the gas-phase dissociative electron attachment e⁻ + GeH2Ph → GeH2 + Ph⁻ | PBE0-D3(BJ)//ωB97X-D3(BJ) (remark: not checked against measurements) | 0 K thermochemical limit for the reaction 1.78 eV
Re(0001) with 1.0 Br per nm² on its terrace, etch step *ReBr2 + *Br → ReBr3(g) (the Re is an adatom, and takes Br from the terrace), 1.05 nm² cell | RPBE//r²SCAN+rVV10 (remark: not checked against measurements; the initial surface has a lower form) | ΔEr for forming the adsorbed products, before they desorb 0.82 eV | reaction energy with the product kept adsorbed in its lowest-energy geometry found 0.77 eV
AlN, O_N center, charge +1, defect conc. 1E20 cm-3, w/o free-carrier scattering | HSE06 (partly with r²SCAN force constants) + T-matrix and Boltzmann transport (remark: the same calculation in r2SCAN missed its lab check on dopants that give free carriers) | mean phonon-defect scattering rate at 2 THz (mass perturbation only) 0.00062 ns⁻¹ | mean phonon-defect scattering rate at 3 THz (mass perturbation only) 0.0031 ns⁻¹ | mean phonon-defect scattering rate at 4 THz (mass perturbation only) 0.010 ns⁻¹ | mean phonon-defect scattering rate at 6 THz (mass perturbation only) 0.059 ns⁻¹ | mean phonon-defect scattering rate at 8 THz (mass perturbation only) 0.27 ns⁻¹ | mean phonon-defect scattering rate at 12 THz (mass perturbation only) 0.16 ns⁻¹
β-Ga2O3 [C2/m], N on O's site next to interstitial Ga, charge +2, at a 3-fold site of O and a 4-fold site of Ga, C1 but nearly Cs symmetry | PBEsol at r²SCAN's lattice | average N–Ga bond length over 2 bonds to the defect N 1.832 Å
cyclic surface species [CH(SiI2)CHCHCHCH] on the Si termination of NiSi2(111) | optB88-vdW//rev-vdW-DF2 (remark: the same calculation in rev-vdW-DF2 missed its lab check) | formation energy (gas-phase reference states: HI, SiH4, CH4, H2) 2.37 eV
4H-SiC (P63mc) with B on 2.78% of the C sites (1.3×10²¹ cm⁻³), periodic array of neutral dopants, site beside 4 Si (quasi-cubic), at the undoped r2SCAN lattice, site symmetry 3m, no spin-orbit coupling | TASK on r²SCAN geometries (remark: not checked against measurements; another form is close in energy, and other methods may prefer it; its carriers are neither clearly free nor bound) | total moment μ_tot per dopant 0.65 μB | local magnetization on B 0.12 μB | magnetic moment on the nearest neighbors of B 0.07 μB
Ta at the Σ5 (310)[001] symmetric tilt grain boundary in bcc Mo, Mo-site substitution, solute areal density 6.37 nm⁻² | r2SCAN meta-GGA (remark: the solute's site lies off the boundary plane) | d_min(Ta-Mo) 2.72 Å | shortest Ta-Ta contact 3.15 Å | Bader partial charge on the Ta solute 0.60 e | expansion normal to the boundary relative to the clean boundary 0.11 Å
SrZrO3 (perovskite), P21/m phase, (001) film, biaxial strain of -1%, a ≤ b in pseudocubic notation | r²SCAN+rVV10 (remark: not checked against measurements) | lattice parameter a 4.059 Å | unit-cell edge length b 4.059 Å | unit cell parameter c 4.132 Å | V_cell/Z 68.08 Å³ | mean metal–anion–metal bridging angle between octahedra 155.2 deg | largest departure of a unit-cell angle from 90° 0.4 deg
amorphous oxide with a metal composition of In:Ga:Zn = 2:3:1, In atom (neighbours O at 2.11, 2.11, 2.14, 2.17 and 2.19 Å; nearest metal Zn at 2.88 Å; 4.65 Å from the defect) at an O vacancy (charge +1; the missing O was bonded to 2 In and 1 Ga; nearest metals In at 2.3 Å, In at 2.4 Å, Ga at 2.9 Å, In at 3.0 Å and Zn at 3.4 Å) | LAK on r²SCAN geometries (remark: not checked against measurements; a learned potential made the glass; it may ionize in a larger cell; the isotropic part lacks core polarization; this form is never the stable one in HSE06) | ¹¹⁵In isotropic hyperfine coupling constant 209 MHz | ¹¹⁵In HFCC (smallest-magnitude principal component) 208 MHz | principal ¹¹⁵In hyperfine coupling constant of intermediate magnitude 209 MHz | ¹¹⁵In HFCC (largest-magnitude principal component) 210 MHz
gas-phase ion-pair formation e⁻ + SiH3(iBu) → SiH3⁻ + iBu⁺ (rearranged) + e⁻ | B2GP-PLYP-D3(BJ)//ωB97X-D3(BJ) (remark: not checked against measurements) | 0 K thermochemical limit for the reaction 8.76 eV
P21/c HfO2 with 6.25% of the cations replaced by Gd and 6.25% by Nb, zero stress, one Hf28Gd2Nb2O64 special quasirandom structure (SQS) | DFT-LDA | average clamped static dielectric constant 18.5 | smallest principal value of εr^S (static) 14.8 | intermediate principal clamped static permittivity ε^S 19.3 | highest principal static relative permittivity at constant strain 21.3
clean W(110) surface, reaction MoO2(acac)2 → MoO(acac)2* + O* (MoO2(acac)2 = bis(acetylacetonato)dioxomolybdenum), slab cell with a surface area of 1.48 nm² | rev-vdW-DF2//r²SCAN+rVV10 (remark: r2SCAN+rVV10 missed its lab check on barriers; a higher saddle may lie on the way; other bonds change too; the adsorbed molecule has a nearly broken bond; the saddle may be that of another motion) | energy barrier with respect to the adsorbed state -0.18 eV